Simulation summary

HoAsSe (Pnma), at 300 K / r2SCAN / frequency below which heat is carried in 100 nm grains (50%) 88 cm-1 / frequency below which heat is carried in 100 nm grains (90%) 153 cm-1
ScGaCr2O6 (R3), for T = 600 K / r²SCAN+U / frequency below which heat is carried in 100 nm grains (50%) 115 cm-1 / frequency below which heat is carried in 100 nm grains (90%) 280 cm-1
Cu2FeSnS4 (I-42m), at 300 K / r2SCAN / frequency below which heat is carried in 100 nm grains (50%) 51 cm-1 / frequency below which heat is carried in 100 nm grains (90%) 102 cm-1
CuNb(PO4)2 (P2_1/m), for T = 600 K / r2SCAN / frequency below which heat is carried in 100 nm grains (50%) 57 cm-1 / frequency below which heat is carried in 100 nm grains (90%) 257 cm-1
Sc7BCl12 (R3), for T = 600 K / r2SCAN / frequency below which heat is carried in 100 nm grains (50%) 48 cm-1 / frequency below which heat is carried in 100 nm grains (90%) 115 cm-1
CuCo4AlSe8 (F-43m), for T = 600 K / r2SCAN / frequency below which heat is carried in 100 nm grains (50%) 62 cm-1 / frequency below which heat is carried in 100 nm grains (90%) 129 cm-1
Na4La3CeS8 (R-3m), at 600 K / r²SCAN+rVV10 / frequency below which heat is carried in 100 nm grains (50%) 66 cm-1 / frequency below which heat is carried in 100 nm grains (90%) 109 cm-1
KPr(SO4)2 (P-1), for T = 600 K / r2SCAN / frequency below which heat is carried in 100 nm grains (50%) 53 cm-1 / frequency below which heat is carried in 100 nm grains (90%) 247 cm-1
Ba3Zr2VO9 (C2/m), for T = 300 K / r²SCAN+U / frequency below which heat is carried in 100 nm grains (50%) 139 cm-1 / frequency below which heat is carried in 100 nm grains (90%) 283 cm-1
CoMn2SiO4 (Cm), for T = 300 K / r²SCAN+U / frequency below which heat is carried in 100 nm grains (50%) 67 cm-1 / frequency below which heat is carried in 100 nm grains (90%) 182 cm-1
CaRh2O4 (Fd-3m), for T = 600 K / r2SCAN / frequency below which heat is carried in 100 nm grains (50%) 93 cm-1 / frequency below which heat is carried in 100 nm grains (90%) 248 cm-1
CrMoF6 (R-3), for T = 300 K / r²SCAN+U / frequency below which heat is carried in 100 nm grains (50%) 81 cm-1 / frequency below which heat is carried in 100 nm grains (90%) 226 cm-1